First-principles data

compound & symmetry & system & method & remark & result \\
\hline
beta-Ga2O3 & C2/m & F on O's site next to Fe on Ga's site, in its lowest form at each charge & HSE06 hybrid DFT & the supercell may bias an open shell's anisotropy; not checked against measurements & change in formation energy at a hydrostatic volume change of -1.5% (charge 0) 95 meV; change in formation energy at a hydrostatic volume change of +1.5% (charge 0) -96 meV; change in formation energy at -2% biaxial strain in the (001) plane (charge 0) 187 meV; change in formation energy at +2% biaxial strain in the (001) plane (charge 0) -211 meV; change in formation energy at -1% strain under uniaxial stress along [100] (charge 0) 9 meV; change in formation energy at +1% strain under uniaxial stress along [100] (charge 0) -9 meV \\
diamond-cubic Ge & Fd-3m & As on Ge's site next to Ga on Ge's site, in its lowest form at each charge & HSE06 hybrid DFT & - & change in formation energy at a hydrostatic volume change of -1.5% (charge 0) 10 meV; change in formation energy at a hydrostatic volume change of +1.5% (charge 0) -10 meV; change in formation energy at -2% biaxial strain in the (001) plane in the most favourable orientation (charge 0) 13 meV; change in formation energy at +2% biaxial strain in the (001) plane in the most favourable orientation (charge 0) -21 meV; change in formation energy at -1% strain under uniaxial stress along [110] in the most favourable orientation (charge 0) 3 meV; change in formation energy at +1% strain under uniaxial stress along [110] in the most favourable orientation (charge 0) -5 meV \\
baddeleyite (zirconium oxide) & - & magnesium incorporated on the zirconium sublattice adjacent to fluorine incorporated on the oxygen sublattice, global-minimum configuration found for each charge state & HSE06 hybrid DFT & not checked against measurements & change in formation energy at a hydrostatic volume change of -1.5% (charge -1, Fermi level at the valence band top) 7 meV; change in formation energy at a hydrostatic volume change of +1.5% (charge -1, Fermi level at the valence band top) 9 meV; change in formation energy at -2% biaxial strain in the (001) plane (charge -1, Fermi level at the valence band top) 24 meV; change in formation energy at +2% biaxial strain in the (001) plane (charge -1, Fermi level at the valence band top) -19 meV; change in formation energy at -1% strain under uniaxial stress along [100] (charge -1, Fermi level at the valence band top) 41 meV; change in formation energy at +1% strain under uniaxial stress along [100] (charge -1, Fermi level at the valence band top) -40 meV \\
hexagonal gallium mononitride & - & beryllium at an interstitial site adjacent to scandium incorporated on the gallium sublattice, global-minimum configuration found for each charge state & HSE06 hybrid DFT & not checked against measurements & change in formation energy at a hydrostatic volume change of -1.5% (charge +2, Fermi level at the valence band top) 228 meV; change in formation energy at a hydrostatic volume change of +1.5% (charge +2, Fermi level at the valence band top) -222 meV; change in formation energy at -2% biaxial strain in the (001) plane (charge +2, Fermi level at the valence band top) 553 meV; change in formation energy at +2% biaxial strain in the (001) plane (charge +2, Fermi level at the valence band top) -274 meV; change in formation energy at -1% strain under uniaxial stress along [100] in the most favourable orientation (charge +2, Fermi level at the valence band top) 147 meV; change in formation energy at +1% strain under uniaxial stress along [100] in the most favourable orientation (charge +2, Fermi level at the valence band top) -31 meV \\
sapphire (aluminium oxide) & - & oxygen vacancy adjacent to yttrium incorporated on the aluminum sublattice, global-minimum configuration found for each charge state & HSE06 hybrid DFT & not checked against measurements & change in formation energy at a hydrostatic volume change of -1.5% (charge +2, Fermi level at the valence band top) 294 meV; change in formation energy at a hydrostatic volume change of +1.5% (charge +2, Fermi level at the valence band top) -301 meV; change in formation energy at -2% biaxial strain in the (001) plane (charge +2, Fermi level at the valence band top) 471 meV; change in formation energy at +2% biaxial strain in the (001) plane (charge +2, Fermi level at the valence band top) -232 meV; change in formation energy at -1% strain under uniaxial stress along [100] in the most favourable orientation (charge +2, Fermi level at the valence band top) 70 meV; change in formation energy at +1% strain under uniaxial stress along [100] in the most favourable orientation (charge +2, Fermi level at the valence band top) -58 meV \\
4H-carborundum & - & chlorine incorporated on the carbon sublattice adjacent to boron incorporated on the silicon sublattice, global-minimum configuration found for each charge state & HSE06 hybrid DFT & not checked against measurements & change in formation energy at a hydrostatic volume change of -1.5% (charge +2, Fermi level at the valence band top) 73 meV; change in formation energy at a hydrostatic volume change of +1.5% (charge +2, Fermi level at the valence band top) -76 meV; change in formation energy at -2% biaxial strain in the (001) plane (charge +2, Fermi level at the valence band top) 375 meV; change in formation energy at +2% biaxial strain in the (001) plane (charge +2, Fermi level at the valence band top) -76 meV; change in formation energy at -1% strain under uniaxial stress along [100] in the most favourable orientation (charge +2, Fermi level at the valence band top) 138 meV; change in formation energy at +1% strain under uniaxial stress along [100] in the most favourable orientation (charge +2, Fermi level at the valence band top) 1 meV \\
diamond cubic elemental silicon & - & vanadium at an interstitial site adjacent to a substitutional gold atom, global-minimum configuration found for each charge state & HSE06 hybrid DFT & the spin is unsure & change in formation energy at a hydrostatic volume change of -1.5% (charge +1, Fermi level at the valence band top) 99 meV; change in formation energy at a hydrostatic volume change of +1.5% (charge +1, Fermi level at the valence band top) -96 meV; change in formation energy at -2% biaxial strain in the (001) plane in the most favourable orientation (charge +1, Fermi level at the valence band top) 38 meV; change in formation energy at +2% biaxial strain in the (001) plane in the most favourable orientation (charge +1, Fermi level at the valence band top) -91 meV; change in formation energy at -1% strain under uniaxial stress along [110] in the most favourable orientation (charge +1, Fermi level at the valence band top) 63 meV; change in formation energy at +1% strain under uniaxial stress along [110] in the most favourable orientation (charge +1, Fermi level at the valence band top) -25 meV \\
o-hafnium dioxide & Pca2₁ & tantalum incorporated on the hafnium sublattice adjacent to aluminum incorporated on the hafnium sublattice, global-minimum configuration found for each charge state & HSE06 hybrid DFT & not checked against measurements & change in formation energy at a hydrostatic volume change of -1.5% (charge 0) -140 meV; change in formation energy at a hydrostatic volume change of +1.5% (charge 0) 113 meV; change in formation energy at -2% biaxial strain in the (001) plane (charge 0) -286 meV; change in formation energy at +2% biaxial strain in the (001) plane (charge 0) 52 meV; change in formation energy at -1% strain under uniaxial stress along [100] (charge 0) 8 meV; change in formation energy at +1% strain under uniaxial stress along [100] (charge 0) -31 meV \\